Simulation summary

DFT (r2SCAN) gives Ti4Ru3Zn (Pmmm, No. 47) a distance between the nearest titanium and ruthenium atoms of 2.64 Å and a distance between the nearest titanium and zinc atoms of 2.67 Å.
DFT (r2SCAN) gives Rb2PbSi2O7 (C2/c) a distance between the nearest silicon and oxygen atoms of 1.60 Å, a distance between the nearest lead and oxygen atoms of 2.15 Å and a distance between the nearest rubidium and oxygen atoms of 2.81 Å.